Calculated properties

## Ba$_{2}$IrO$_{4}$ in I4/mmm, -1% (001) biaxial strain
r²SCAN results
D(E) averaged from about 0.2 eV below to about 0.2 eV above E$_{F}$: 0.484 states/eV per atom
E(ε) − E(0): 3.075 meV atom⁻¹
mean in-plane stress σ$_{∥}$ (positive = tensile): -3.359 GPa

## Nb$_{2}$W$_{4}$Mo$_{3}$ in P$\bar{3}$m1
MS-B86bl results
computed band gap E$_{g}$: 0.00 eV

## Ta$_{3}$SnGe$_{5}$ in C2
RPA@r2SCAN results
ΔH$_{f}$: -0.17 eV/atom

## C5H13N3O3 in P-1, -1% biaxial strain in the (001) plane
r2SCAN+D3(BJ) results
E(ε) − E(0): 0.294 meV atom⁻¹
mean in-plane stress σ$_{∥}$ (positive = tensile): -0.392 GPa

## Y2Mo2O7 in Fd-3m, +2% biaxial strain in the (001) plane
r²SCAN results
computed band gap E$_{g}$: 0.00 eV

## WAs2 in C2/m, +2.4% biaxial strain in the (100) plane, other dimensions held
r²SCAN results
D(E) averaged from about 0.2 eV below to about 0.2 eV above E$_{F}$: 0.369 states/eV per atom
E(ε) − E(0): 20.74 meV atom⁻¹
mean in-plane stress σ$_{∥}$ (positive = tensile): 7.807 GPa

## WMo$_{3}$S$_{2}$Te$_{6}$ in Imm2, +1.5% (010) biaxial strain
r2SCAN+rVV10 results
effective mass of electrons: 0.59 mₑ

## Ta2CuCS2 in P3m1
SevenNet-0 (machine-learned potential) results
volume: 14.7 Å³ per atom

## UV$_{2}$ in Fd$\bar{3}$m, under uniaxial strain of +3% in the [001] direction
r²SCAN results
lowest zone-centre optic mode frequency (negative when imaginary): 85.77 cm⁻¹

## CsTaI$_{3}$ in P6$_{3}$/mmc
mBEEF results
remark: doubtful: the k-mesh, or the interpolation on it, may be too coarse
D(E) averaged from about 0.2 eV below to about 0.2 eV above E$_{F}$: 0.373 states/eV per atom

## Ag$_{2}$Sb$_{2}$SeS$_{5}$ in Cm, under an applied pressure of 3 GPa
GGA-PBEsol results
volume: 22.4 Å³ per atom

## magnesium polonide in F$\bar{4}$3m
r2SCAN+SOC results
effective mass of electrons: 0.09 mₑ